r2SCAN+rVV10 gives Ga₂SrSe₄ [#97] a lowest optical phonon frequency at Γ of 49 cm^-1 and a maximum zone-center phonon frequency with LO-TO splitting of 292 cm^-1.